DFT results

* monoclinic KNaV$_{2}$N$_{4}$ in P2$_{1}$/m: r²SCAN+rVV10 V/N 13.4 Å3/atom
* triclinic RbAs$_{4}$O$_{6}$F in P1: rev-vdW-DF2 V/N 18.0 Å3/atom
* CaNi(CN)2 in P63/mmc: r²SCAN+rVV10 V/N 15.8 Å3/atom
* Mn5Ti3O12 in P1: r²SCAN+U V/N 10.8 Å3/atom
* tetragonal SrCeAlO$_{4}$ in I4mm: DFT-r2SCAN V/N 12.5 Å3/atom
* Mn2CrO4 in Fd-3m: r²SCAN+rVV10 V/N 10.9 Å3/atom
* tetragonal ZrSn$_{2}$O$_{6}$ in P4$_{2}$/mnm: r²SCAN+rVV10 V/N 12.3 Å3/atom
* tetragonal CaZrNi$_{2}$Sb$_{2}$ in P$\bar{4}$m2: DFT-PBE V/N 20.6 Å3/atom